Computed values

According to DFT (r2SCAN), In_Si at the C49-TiSi2(131)/Si(111) interface (1.3×10¹⁴ atoms/cm²) (remark: a nearly equal site gives another shift; an idealized interface; this method failed its lab check) has a Schottky barrier height for electrons, φ_Bn of 0.43 eV and a SBH for holes of 0.35 eV. At the r2SCAN with HSE06 band edges level, Ni2Si deposited on Si(111), with segregated Al (remark: this method failed its lab check) shows a Schottky barrier height for electrons of 0.41 eV and a Schottky barrier height for holes of 0.70 eV. According to r2SCAN with HSE06 band edges, Ag3Sn deposited on AlGaN2(10-10) (remark: this method failed its lab check) has a Schottky barrier height for electrons of 2.12 eV and a Schottky barrier height for holes of 2.06 eV. At the r2SCAN+rVV10 with HSE06 band edges level, the Ru5Si3(010) (Pbam)/Cu2MgSiSe4(010) (Pmn21) interface (remark: this method failed a lab check: a barrier's change between two metals on one substrate) shows a Schottky barrier height for electrons of 1.23 eV and a Schottky barrier height for holes of 0.89 eV.